First-principles data

* Mo(C6H6)2-adsorbed hydroxylated anatase TiO2 (001) surface, 4.7 terminal OH groups/nm², coverage 0.78 per nm², intact: r2SCAN+rVV10 (remark: the gap nearly closes, so it's sensitive to the cell and method; the real surface's reconstruction is left out) E_ads,nl (nonlocal dispersion part of the adsorption energy) -0.50 eV